Computed values

Within a mean-field microkinetic model on optB88-vdW//rev-vdW-DF2 (worse than guessing on published processes), thermal NiSi<sub>2</sub> ALD with allylcyclopentadienylnickel pulsed before the co-reactant SiH<sub>3</sub>Cl on silicon-terminated NiSi<sub>2</sub>(111) (doses: 10 Pa for 2 s then 100 Pa for 10 s, with 5 s purges) (remark: this model missed its lab check; growth from the precursor alone may be false; the model has no sink for the precursor's carbon, so any that stays limits growth; some by-products' volatility is assumed; saturation is unsure, as dense layers rebuild the surface; no growth of NiSi2, with solid C favoured; that may be false, as this functional puts deposition too far uphill; not yet steady) is found to have a net Ni growth per cycle (100 °C) of 0.0081 atoms/nm², a net Si growth per cycle (100 °C) of 0.0091 atoms/nm², a net Ni growth per cycle (200 °C) of 0.0094 atoms/nm² and a net Si growth per cycle (200 °C) of 0.00 atoms/nm².

NiSi-on-NiSi(111) thermal ALD (Ni/Si-terminated starting surface, Ni(CO)<sub>4</sub> pulse then Si<sub>2</sub>H<sub>6</sub> pulse) (doses: 10 Pa for 2 s then 100 Pa for 10 s, with 5 s purges) was studied in a mean-field microkinetic model on rev-vdW-DF2 (worse than guessing on published processes) (remark: this model missed its lab check; growth from the precursor alone may be false; the model has no sink for the precursor's carbon, so any that stays limits growth; unlimited, CVD-like growth from an endless supply of gas, off the film's composition, with solid C favoured; the amount may depend on the film's assumed reach), where its net Ni growth per cycle (300 °C) equals 58 atoms/nm², its net Si growth per cycle (300 °C) equals 120 atoms/nm², its net Ni growth per cycle (400 °C) equals 93 atoms/nm² and its net Si growth per cycle (400 °C) equals 190 atoms/nm².

Within a mean-field microkinetic model on RPBE//rev-vdW-DF2 (worse than guessing on published processes), thermal ALD of Ni2Si on Ni-terminated δ-Ni2Si(100) (axes b < a < c) from Ni(dmap)2, then Si3H8 (doses: 10 Pa for 2 s then 100 Pa for 10 s, with 5 s purges, dmap: 1-dimethylamino-2-propoxide) (remark: this model missed its lab check; growth from the precursor alone may be false; the model has no sink for the precursor's carbon, so any that stays limits growth; saturation is unsure, as dense layers rebuild the surface; no growth of Ni2Si, with solid C favoured; that may be false, as this functional puts deposition too far uphill) is found to have a net Ni growth per cycle (400 °C) of 0.00 atoms/nm² and a net Si growth per cycle (400 °C) of 0.0086 atoms/nm².